DFT results

- adlayer of EtCp on Ni-terminated δ-Ni2Si(100) (axes b < a < c), slab cell with a surface area of 1.57 nm²: optB88-vdW//rev-vdW-DF2 (remark: not checked against measurements) average formation energy per adsorbate with respect to CH₄ and H₂ gases, 0.6 adsorbates/nm² 5.40 eV, average formation energy per adsorbate with respect to CH₄ and H₂ gases, 1.3 adsorbates/nm² 5.43 eV, average formation energy per adsorbate with respect to CH₄ and H₂ gases, 1.9 adsorbates/nm² 5.49 eV, average formation energy per adsorbate with respect to CH₄ and H₂ gases, 2.5 adsorbates/nm² 5.65 eV, average formation energy per adsorbate with respect to CH₄ and H₂ gases, 3.8 adsorbates/nm² 6.32 eV
- an adlayer of SiH3 on Ru/Si-terminated CsCl-type RuSi(110), 0.97 nm² cell: r2SCAN+rVV10//rev-vdW-DF2 (remark: not checked against measurements) average formation energy per adsorbate with respect to SiH₄ and H₂ gases, 1.0 adsorbates/nm² -1.46 eV, average formation energy per adsorbate with respect to SiH₄ and H₂ gases, 2.1 adsorbates/nm² -1.45 eV, average formation energy per adsorbate with respect to SiH₄ and H₂ gases, 3.1 adsorbates/nm² -1.44 eV, average formation energy per adsorbate with respect to SiH₄ and H₂ gases, 4.1 adsorbates/nm² -1.45 eV, average formation energy per adsorbate with respect to SiH₄ and H₂ gases, 5.1 adsorbates/nm² -1.27 eV, average formation energy per adsorbate with respect to SiH₄ and H₂ gases, 6.2 adsorbates/nm² -1.16 eV
- atomic O adlayer on Mo/N-terminated β-Mo₂N(001), slab cell with a surface area of 1.08 nm²: optB88-vdW//rev-vdW-DF2 (remark: not checked against measurements) E_form per adsorbate (mean, 14.8 nm⁻², O₂(g) reference) -2.86 eV, E_form per adsorbate (mean, 16.7 nm⁻², O₂(g) reference) -2.79 eV
- OH-covered Si/Ti-terminated C54-TiSi₂(131) (a < b < c setting), slab cell with a surface area of 1.11 nm²: optB88-vdW//rev-vdW-DF2 (remark: not checked against measurements) average formation energy per adsorbate with respect to H₂O and H₂ gases, 0.9 adsorbates/nm² -1.61 eV, average formation energy per adsorbate with respect to H₂O and H₂ gases, 2.7 adsorbates/nm² -1.60 eV, average formation energy per adsorbate with respect to H₂O and H₂ gases, 5.4 adsorbates/nm² -1.34 eV, average formation energy per adsorbate with respect to H₂O and H₂ gases, 8.1 adsorbates/nm² -1.24 eV, average formation energy per adsorbate with respect to H₂O and H₂ gases, 10.9 adsorbates/nm² -1.12 eV
- adlayer of TiCp on Al-terminated γ-TiAl(110), slab cell with a surface area of 1.83 nm²: optB88-vdW//rev-vdW-DF2 (remark: not checked against measurements; at best metastable in rev-vdW-DF2; a forced packing, past saturation) mean energy of formation per adsorbate from Ti(s), CH₄(g) and H₂(g) at 4.9 per nm² 4.70 eV
- SiH* adlayer on hexagonal MoSi₂(101̄1) (Si termination), slab cell with a surface area of 1.07 nm²: rev-vdW-DF2 (remark: not checked against measurements) average formation energy per adsorbate with respect to SiH₄ and H₂ gases, 0.9 adsorbates/nm² -0.89 eV, average formation energy per adsorbate with respect to SiH₄ and H₂ gases, 3.7 adsorbates/nm² -0.79 eV, average formation energy per adsorbate with respect to SiH₄ and H₂ gases, 5.6 adsorbates/nm² -0.62 eV, average formation energy per adsorbate with respect to SiH₄ and H₂ gases, 7.5 adsorbates/nm² -0.54 eV, average formation energy per adsorbate with respect to SiH₄ and H₂ gases, 9.4 adsorbates/nm² -0.43 eV, average formation energy per adsorbate with respect to SiH₄ and H₂ gases, 11.2 adsorbates/nm² -0.34 eV
- CN* on Ru(0001), slab cell with a surface area of 1.02 nm²: RPBE//rev-vdW-DF2 adlayer formation energy per adsorbate at 8.8 nm⁻², from CH₄(g), NH₃(g) and H₂(g) 2.94 eV, adlayer formation energy per adsorbate at 9.8 nm⁻², from CH₄(g), NH₃(g) and H₂(g) 3.13 eV, adlayer formation energy per adsorbate at 13.8 nm⁻², from CH₄(g), NH₃(g) and H₂(g) 3.88 eV
- an adlayer of Me-amd on Si-terminated CoSi2(111), 1.12 nm² cell, Me-amd: N,N'-dimethylacetamidinate: optB88-vdW//rev-vdW-DF2 (remark: not checked against measurements; the surface itself rearranges; a forced packing, past saturation; the thin slab's top layer has slid) adlayer formation energy per adsorbate at 4.5 nm⁻², from CH₄(g), NH₃(g) and H₂(g) 4.12 eV, adlayer formation energy per adsorbate at 5.4 nm⁻², from CH₄(g), NH₃(g) and H₂(g) 4.65 eV
- SiF* on Ir(211), slab cell with a surface area of 1.09 nm²: optB88-vdW//rev-vdW-DF2 (remark: at best metastable in rev-vdW-DF2) adlayer formation energy per adsorbate at 11.9 nm⁻², from HF(g), SiH₄(g) and H₂(g) -2.71 eV
- Mo₃Si(110)-Si surface carrying an atomic F adlayer, slab cell with a surface area of 1.35 nm²: optB88-vdW//rev-vdW-DF2 (remark: not checked against measurements; the surface itself rearranges) E_form per adsorbate (mean, 8.9 nm⁻², F₂(g) reference) -3.78 eV, E_form per adsorbate (mean, 11.8 nm⁻², F₂(g) reference) -3.74 eV, E_form per adsorbate (mean, 14.8 nm⁻², F₂(g) reference) -3.69 eV
- adlayer of atomic Cl on Si-terminated IrSi(011) (axes b < a < c), slab cell with a surface area of 1.57 nm²: r2SCAN+rVV10//rev-vdW-DF2 (remark: not checked against measurements) E_form per adsorbate (mean, 10.2 nm⁻², Cl₂(g) reference) -1.93 eV
- an adlayer of atomic O on Cu(111), 0.9 nm² cell: RPBE//rev-vdW-DF2 E_form per adsorbate (mean, 1.1 nm⁻², O₂(g) reference) -1.27 eV, E_form per adsorbate (mean, 4.4 nm⁻², O₂(g) reference) -1.30 eV
- an adlayer of SiCl on Si-terminated HfSi(210) (axes b < c < a), 1.07 nm² cell: optB88-vdW//rev-vdW-DF2 (remark: not checked against measurements) adlayer formation energy per adsorbate at 0.9 nm⁻², from SiH₄(g), HCl(g) and H₂(g) -1.37 eV, adlayer formation energy per adsorbate at 3.7 nm⁻², from SiH₄(g), HCl(g) and H₂(g) -1.41 eV, adlayer formation energy per adsorbate at 4.7 nm⁻², from SiH₄(g), HCl(g) and H₂(g) -1.35 eV, adlayer formation energy per adsorbate at 6.5 nm⁻², from SiH₄(g), HCl(g) and H₂(g) -1.29 eV, adlayer formation energy per adsorbate at 9.4 nm⁻², from SiH₄(g), HCl(g) and H₂(g) -1.09 eV, adlayer formation energy per adsorbate at 11.2 nm⁻², from SiH₄(g), HCl(g) and H₂(g) -0.86 eV
- HCOO* on Mo(321), slab cell with a surface area of 1.11 nm²: optB88-vdW//rev-vdW-DF2 adlayer formation energy per adsorbate at 10.8 nm⁻², from H₂O(g), CH₄(g) and H₂(g) 0.51 eV, adlayer formation energy per adsorbate at 11.7 nm⁻², from H₂O(g), CH₄(g) and H₂(g) 0.66 eV
- an adlayer of atomic N on Si-terminated NiSi2(111), 1.15 nm² cell: RPBE//rev-vdW-DF2 (remark: not checked against measurements; the surface itself rearranges; may be far too high, as forms that rebuild the surface were set aside) E_form per adsorbate (mean, 9.5 nm⁻², N₂(g) reference) 0.18 eV
- NH overlayer on the Si-terminated (011) face of PtSi (b < a < c axis setting), slab cell with a surface area of 1.58 nm²: rev-vdW-DF2 (remark: not checked against measurements; the surface itself rearranges; may be far too high, as forms that rebuild the surface were set aside) average formation energy per adsorbate with respect to NH₃ and H₂ gases, 10.1 adsorbates/nm² 0.24 eV, average formation energy per adsorbate with respect to NH₃ and H₂ gases, 13.3 adsorbates/nm² 0.47 eV
- (101̄1)-oriented, nitrogen-terminated epsilon-phase TaN with an atomic oxygen overlayer, slab cell with a surface area of 1.12 nm²: rev-vdW-DF2 (remark: not checked against measurements; the surface itself rearranges; at best metastable in rev-vdW-DF2; may be far too high, as forms that rebuild the surface were set aside) E_form per adsorbate (mean, 21.4 nm⁻², O₂(g) reference) -2.35 eV
- NH on TiN(100) with mixed N/Ti termination, slab cell with a surface area of 1.07 nm²: rev-vdW-DF2 (remark: not checked against measurements; lies above a mixture of thinner and denser layers in rev-vdW-DF2) average formation energy per adsorbate with respect to NH₃ and H₂ gases, 5.6 adsorbates/nm² 0.86 eV
- SiF* on Rh(111), slab cell with a surface area of 1.01 nm²: optB88-vdW//rev-vdW-DF2 adlayer formation energy per adsorbate at 1.0 nm⁻², from HF(g), SiH₄(g) and H₂(g) -3.08 eV, adlayer formation energy per adsorbate at 4.0 nm⁻², from HF(g), SiH₄(g) and H₂(g) -3.08 eV, adlayer formation energy per adsorbate at 6.0 nm⁻², from HF(g), SiH₄(g) and H₂(g) -3.07 eV, adlayer formation energy per adsorbate at 7.9 nm⁻², from HF(g), SiH₄(g) and H₂(g) -3.04 eV, adlayer formation energy per adsorbate at 9.9 nm⁻², from HF(g), SiH₄(g) and H₂(g) -2.83 eV, adlayer formation energy per adsorbate at 12.9 nm⁻², from HF(g), SiH₄(g) and H₂(g) -2.38 eV
- adlayer of dmap on Al-terminated θ-CuAl2(001), 1.83 nm² cell, dmap: 1-dimethylamino-2-propoxide: RPBE//rev-vdW-DF2 (remark: not checked against measurements; the surface itself rearranges; may be far too high, as forms that rebuild the surface were set aside) integral formation energy per adsorbate at 4.4 nm⁻² coverage, vs. CH₄(g), H₂O(g), NH₃(g) and H₂(g) 5.77 eV
- C₂H₅ on IrAl(110) with mixed Al/Ir termination, slab cell with a surface area of 1.02 nm²: rev-vdW-DF2 (remark: not checked against measurements) average formation energy per adsorbate with respect to CH₄ and H₂ gases, 1.0 adsorbates/nm² 1.03 eV, average formation energy per adsorbate with respect to CH₄ and H₂ gases, 2.0 adsorbates/nm² 1.00 eV, average formation energy per adsorbate with respect to CH₄ and H₂ gases, 2.9 adsorbates/nm² 0.99 eV, average formation energy per adsorbate with respect to CH₄ and H₂ gases, 3.9 adsorbates/nm² 1.00 eV, average formation energy per adsorbate with respect to CH₄ and H₂ gases, 4.9 adsorbates/nm² 1.01 eV, average formation energy per adsorbate with respect to CH₄ and H₂ gases, 5.9 adsorbates/nm² 1.04 eV
- overlayer of NH species on the ScSi(010) slab terminated by both Sc and Si atoms (bulk axes c < a < b), slab cell with a surface area of 1.16 nm²: optB88-vdW//rev-vdW-DF2 (remark: not checked against measurements; the surface itself rearranges) average formation energy per adsorbate with respect to NH₃ and H₂ gases, 8.6 adsorbates/nm² -0.73 eV, average formation energy per adsorbate with respect to NH₃ and H₂ gases, 10.3 adsorbates/nm² -0.76 eV
- Ni(111) with an adlayer of N atoms, slab cell with a surface area of 0.85 nm²: optB88-vdW//rev-vdW-DF2 (remark: not checked against measurements) E_form per adsorbate (mean, 1.2 nm⁻², N₂(g) reference) -0.22 eV, E_form per adsorbate (mean, 4.7 nm⁻², N₂(g) reference) -0.20 eV, E_form per adsorbate (mean, 7.1 nm⁻², N₂(g) reference) -0.06 eV, E_form per adsorbate (mean, 18.9 nm⁻², N₂(g) reference) 1.37 eV
- TaSi₂(101̄2)-Si surface carrying an atomic N adlayer, slab cell with a surface area of 1.53 nm²: optB88-vdW//rev-vdW-DF2 (remark: not checked against measurements; the surface itself rearranges; at best metastable in rev-vdW-DF2; lies above a mixture of thinner and denser layers in rev-vdW-DF2; may be far too high, as forms that rebuild the surface were set aside) E_form per adsorbate (mean, 11.1 nm⁻², N₂(g) reference) -0.94 eV, E_form per adsorbate (mean, 13.8 nm⁻², N₂(g) reference) -0.82 eV